First-principles data

Compound & Space group & Case & Functional & Remark & Result \\
\hline
amorphous Si₃N₄ surface with 4.3 NH₂ nm⁻² and 4.3 NH nm⁻² & - & reaction Ta(NtBu)(NMe2)3 → TaC10H27N4* (in which the surface's N-Si bond parts; Ta(NtBu)(NMe2)3 = (tert-butylimido)tris(dimethylamido)tantalum), lateral cell area 1.16 nm², under 10 Pa of gas & transition-state theory on ωB97M-V//r²SCAN+rVV10 & r2SCAN+rVV10 missed its lab check on sticking probabilities; crowded by its periodic images; its edge-sharing tetrahedra may be unusually reactive; one patch of a glass that a learned potential made; other bonds change too; the product can fall back, so it assumes a further step that takes 1 s; the slab has a lower form; with estimated vibrations & lg(r_net / s⁻¹) per site, competing pathways excluded, T = 150 °C -4.2; lg(r_net / s⁻¹) per site, competing pathways excluded, T = 250 °C -4.2; lg(r_net / s⁻¹) per site, competing pathways excluded, T = 350 °C -4.4; lg(r_net / s⁻¹) per site, competing pathways excluded, T = 450 °C -5.8 \\
the gas-phase silylation ScCp3 + SiH4 → Sc(SiH3)Cp2 + CpH & - & - & ωB97X-D3(BJ) & - & length of the reacting Sc–C bond in the first reactant 2.51 Å; Mayer's bond order for the reacting scandium-carbon bond in the first-listed reactant 1.66; Hirshfeld charge of Sc in the first reactant 0.43 e; R_H–Si (reacting bond in reactant 2) 1.48 Å; Mayer bond order of the reacting H-Si bond in the second reactant 0.96 \\
m-HfO₂ & - & substitutional sulfur impurity at the oxygen site (S_O), on O bonded to 3 Hf at 2.08 Å on average, magnetization 1 μB per cell at charge +3 and 0 μB per cell at charge +2 & HSE06 & it has rearranged away from the named sites; one charge is never the lowest (negative U) & mass-weighted lattice relaxation ΔQ between the +3 and +2 charge states 4.88 amu^½ Å; peak atomic displacement for the +3/+2 charge-state pair 0.44 Å \\
Cu & Fm-3m & interstitial C at the dislocation whose line lies at 60° to its 1/2⟨110⟩ Burgers vector, 1/2⟨110⟩(111) slip system, dislocation line along ⟨110⟩, one defect every 7.6 Å along the dislocation & PBEsol & the same calculation in r2SCAN missed its lab check & E_b to the dislocation, positive if attractive 0.43 eV \\